DFT results

| formula | symmetry | method | remark | near-Fermi-level density of states (DOS, window half-width ≈ 0.2 eV) [states/eV per atom] |
|---|---|---|---|---|
| ScAg4Al | F-43m | HSE06 | doubtful | 0.159 |